Task: estimate the RPBE result for the P-decorated bcc Mo Σ3(110) twist GB (one solute atom per 0.84 nm²) (remark: only its sign in r2SCAN was checked against measurements).
Answer: Rice-Wang change in the work of separation per solute atom (negative if embrittling) (solute at its most stable site on either fracture surface) -1.93 eV

Task: estimate the DFT-r2SCAN result for manganese at the Σ17 (410)[001] symmetric tilt boundary in face-centered cubic copper (one solute atom per 0.79 nm²) (remark: only its sign was checked against measurements).
Answer: Rice-Wang change in the work of separation per solute atom (negative if embrittling) (solute at its most stable site on either fracture surface) 0.38 eV and change in the work of separation per area (solute at its most stable site on either fracture surface) 0.08 J/m²

Q: What does RPBE give for Ir (fcc) sigma-9 (221)[1-10] symmetric tilt boundary containing F (one solute atom per 0.89 nm²) (remark: only its sign in r2SCAN was checked against measurements)?
A: The Rice-Wang change in the work of separation per solute atom (negative if embrittling) (solute at its most stable site on either fracture surface) is -3.26 eV.

Task: estimate the DFT-r2SCAN result for interstitial N at the Σ5 (310)[001] symmetric tilt grain boundary in CsCl-type IrAl (one solute atom per 0.85 nm²) (remark: not checked against measurements).
Answer: Rice-Wang change in the work of separation per solute atom (negative if embrittling) (solute at its most stable site on either fracture surface) -0.57 eV, change in the work of separation per area (solute at its most stable site on either fracture surface) -0.11 J/m² and free-surface segregation energy from an interstitial site in bulk IrAl (negative if bound) (solute at its most stable site on either fracture surface) -3.54 eV

Q: What does DFT-r2SCAN give for O at the Ir/TiN coincidence phase boundary with (111) planes facing each other and N-terminated TiN (one solute atom per 1.02 nm², matched at 16:13 surface cells, rotated by 13.9°, TiN strained by 0.8% and 0.8%) (remark: this method missed its lab check; an idealized interface, with no sites tried inside the TiN)?
A: The Rice-Wang change in the work of separation per solute atom (negative if embrittling) (solute on the Ir fracture surface) is -2.33 eV and the change in the work of separation per area (solute on the Ir fracture surface) is -0.36 J/m².

Task: estimate the DFT-PBEsol result for Ru substituting for Ni at the (110) twin boundary in MnP-type NiSi (one solute atom per 0.68 nm²) (remark: not checked against measurements; the fracture surfaces are metastable).
Answer: Rice-Wang change in the work of separation per solute atom (negative if embrittling) (solute at its most stable site on either fracture surface) 0.18 eV

Q: What does DFT-r2SCAN give for the Al atom at the [1-210]-axis symmetric tilt grain boundary on the (20-21) plane of hcp Ru (one solute atom per 0.72 nm²) (remark: only its sign was checked against measurements; the host has moments that may be an artifact)?
A: The Rice-Wang change in the work of separation per solute atom (negative if embrittling) (solute left where the cleavage finds it) is -0.55 eV and the change in the work of separation per area (solute left where the cleavage finds it) is -0.12 J/m².

Q: What does DFT-r2SCAN give for Cl at the Cu/TiN coincidence phase boundary with (111) planes facing each other and N-terminated TiN (one solute atom per 0.66 nm², matched at 4:3 surface cells, rotated by 30°, TiN strained by -2.4% and -2.4%) (remark: this method missed its lab check; an idealized interface, with no sites tried inside the TiN)?
A: The Rice-Wang change in the work of separation per solute atom (negative if embrittling) (solute on the Cu fracture surface) is -3.37 eV and the change in the work of separation per area (solute on the Cu fracture surface) is -0.81 J/m².

Q: What does RPBE give for Mg impurity at the coincidence interface of (111)-oriented Cu and (0001)-oriented Ti (one solute atom per 0.66 nm², matched at 4:3 surface cells, rotated by 30°, Ti strained by -0.6% and -0.6%) (remark: the same calculation in r2SCAN missed its lab check; an idealized interface, with no sites tried inside the Ti; the conductor would break within itself first)?
A: The Rice-Wang change in the work of separation per solute atom (negative if embrittling) (solute on the Cu fracture surface) is -0.31 eV.

Q: What does RPBE give for interstitial O at the Si-terminated CoSi2(111) ∥ N-terminated WC-prototype TaN(0001) coincidence interface (one solute atom per 0.86 nm², matched at 7:12 surface cells, rotated by 10.9°, TaN strained by -2.2% and -2.2%) (remark: the same calculation in r2SCAN missed its lab check; an idealized interface, with no sites tried inside the TaN; a lower structure may exist; the clean interface may be only metastable; the fracture surfaces are metastable; a lower, rearranged form isn't counted; the conductor would break within itself first)?
A: The Rice-Wang change in the work of separation per solute atom (negative if embrittling) (solute on the CoSi2 fracture surface) is -0.39 eV.

Q: What does RPBE give for interstitial C at the coincidence interface of B20 CoSi(001) with Ta-terminated WC-type TaN(0001) (one solute atom per 1.54 nm², matched at 8:21 surface cells, rotated by 0°, TaN strained by -0.5% and -1.5%) (remark: the same calculation in r2SCAN missed its lab check; an idealized interface, with no sites tried inside the TaN; the interface was relaxed in a higher electronic state; a lower, rearranged form isn't counted; the host has moments that may be an artifact; the conductor would break within itself first)?
A: The Rice-Wang change in the work of separation per solute atom (negative if embrittling) (solute on the CoSi fracture surface) is 0.90 eV.

Task: estimate the RPBE result for O at the bcc W Σ9 (114)[1-10] symmetric tilt GB (one solute atom per 0.85 nm²) (remark: only its sign in r2SCAN was checked against measurements).
Answer: Rice-Wang change in the work of separation per solute atom (negative if embrittling) (solute at its most stable site on either fracture surface) -2.31 eV

Task: estimate the RPBE result for C in the Σ5 (001) twist grain boundary of FCC Rh (one solute atom per 0.72 nm²) (remark: only its sign in r2SCAN was checked against measurements).
Answer: Rice-Wang change in the work of separation per solute atom (negative if embrittling) (solute at its most stable site on either fracture surface) -0.93 eV

Task: estimate the DFT-r2SCAN result for N dopant in an interstitial position at the Σ5 [001](310) symmetric tilt grain boundary in RuAl of CsCl type (one solute atom per 0.84 nm²) (remark: not checked against measurements).
Answer: Rice-Wang change in the work of separation per solute atom (negative if embrittling) (solute at its most stable site on either fracture surface) -1.05 eV, change in the work of separation per area (solute at its most stable site on either fracture surface) -0.20 J/m² and free-surface segregation energy from an interstitial site in bulk RuAl (negative if bound) (solute at its most stable site on either fracture surface) -1.71 eV

Q: What does RPBE give for Pd segregated to the coincidence interface between Mo(001) and TiN(001) (one solute atom per 0.79 nm², matched at 8:9 surface cells, rotated by 45°, TiN strained by -0.7% and -0.7%) (remark: the same calculation in r2SCAN missed its lab check; an idealized interface, with no sites tried inside the TiN)?
A: The Rice-Wang change in the work of separation per solute atom (negative if embrittling) (solute on the TiN fracture surface) is 2.85 eV.

Task: estimate the RPBE result for P substituting for Co at the coincidence interface of Si-terminated CoSi2(111) with Ti(0001) (one solute atom per 0.86 nm², matched at 7:12 surface cells, rotated by 10.9°, Ti strained by -2.2% and -2.2%) (remark: the same calculation in r2SCAN missed its lab check; an idealized interface, with no sites tried inside the Ti; the partner has distorted; the fracture surfaces are metastable; the interface was relaxed in a higher electronic state; the conductor would break within itself first).
Answer: Rice-Wang change in the work of separation per solute atom (negative if embrittling) (solute on the Ti fracture surface) -1.83 eV

Q: What does RPBE give for N sitting interstitially at the (131) twin boundary in TiSi2 (C54 structure) (one solute atom per 0.73 nm², with a the shortest axis and c the longest) (remark: not checked against measurements)?
A: The Rice-Wang change in the work of separation per solute atom (negative if embrittling) (solute left where the cleavage finds it) is -0.90 eV.

Task: estimate the DFT-PBEsol result for Cu_Ni at the Σ3 (111)[1-10] STGB in CsCl-type NiAl (one solute atom per 0.57 nm²) (remark: not checked against measurements).
Answer: Rice-Wang change in the work of separation per solute atom (negative if embrittling) (solute at its most stable site on either fracture surface) -0.47 eV

Q: What does RPBE give for interstitial H at the coincidence interface of Al3Sc(111) with Ru(0001) (one solute atom per 0.87 nm², matched at 3:13 surface cells, rotated by 16.1°, Ru strained by 2.7% and 2.7%) (remark: the same calculation in r2SCAN missed its lab check; an idealized interface, with no sites tried inside the Ru; the conductor would break within itself first)?
A: The Rice-Wang change in the work of separation per solute atom (negative if embrittling) (solute on the Ru fracture surface) is -0.70 eV.

Q: What does DFT-PBEsol give for Al-site Cl at the coincidence interface of NiAl(110) on O-terminated α-quartz SiO2(0001) (one solute atom per 1.74 nm², matched at 15:8 surface cells, rotated by 30°, SiO2 strained by 2.9% and 0.8%) (remark: the same calculation in r2SCAN missed its lab check; an idealized interface, with no sites tried inside the SiO2; the partner has distorted; a lower, rearranged form isn't counted; the conductor would break within itself first; the fracture surfaces are metastable; the bare oxygen-rich face may have a lower form)?
A: The Rice-Wang change in the work of separation per solute atom (negative if embrittling) (solute on the NiAl fracture surface) is -2.52 eV.

Q: What does DFT-PBEsol give for Cu substituting for Rh at the Σ3 (112)[1-10] symmetric tilt grain boundary in CsCl-type RhAl (one solute atom per 0.87 nm²) (remark: not checked against measurements)?
A: The Rice-Wang change in the work of separation per solute atom (negative if embrittling) (solute at its most stable site on either fracture surface) is -0.57 eV.

Task: estimate the RPBE result for B substituting for Si at the coincidence interface of B20 CoSi(001) with Ti-terminated TiN(111) (one solute atom per 1.15 nm², matched at 6:15 surface cells, rotated by 0°, TiN strained by 1.5% and -2.4%) (remark: the same calculation in r2SCAN missed its lab check; an idealized interface, with no sites tried inside the TiN; the interface was relaxed in a higher electronic state; the conductor would break within itself first).
Answer: Rice-Wang change in the work of separation per solute atom (negative if embrittling) (solute on the CoSi fracture surface) 0.83 eV

Q: What does RPBE give for Ta at the Rh(111)/α-Al2O3(0001) coincidence interface with Al-terminated α-Al2O3 (one solute atom per 0.75 nm², matched at 3:1 surface cells, rotated by 30°, Al2O3 strained by -2.2% and -2.2%) (remark: the same calculation in r2SCAN missed its lab check; an idealized interface, with no sites tried inside the Al2O3; the cell's two interfaces act on each other across the thin layer)?
A: The Rice-Wang change in the work of separation per solute atom (negative if embrittling) (solute on the Rh fracture surface) is -0.05 eV.

Task: estimate the RPBE result for Mn at the Rh/TiN coincidence phase boundary with (111) planes facing each other and Ti-terminated TiN (one solute atom per 1.00 nm², matched at 16:13 surface cells, rotated by 13.9°, TiN strained by -0.4% and -0.4%) (remark: the same calculation in r2SCAN missed its lab check; an idealized interface, with no sites tried inside the TiN; the conductor would break within itself first).
Answer: Rice-Wang change in the work of separation per solute atom (negative if embrittling) (solute on the TiN fracture surface) 1.18 eV